1. monoclinic K₅Sb₂P₂ (space group C2/m), (100) face: r²SCAN workfunction 1.56 eV
2. orthorhombic Mn₃Fe (space group Immm), (100) face: r²SCAN workfunction 3.82 eV